DFT results

BaRaPdO3 in C2/c by GAM (remark: doubtful: the cell and its end members may not have kept one structure) -> enthalpy of mixing ΔH_mix from the Immm end members Ra2PdO3 and Ba2PdO3 5.412 meV per atom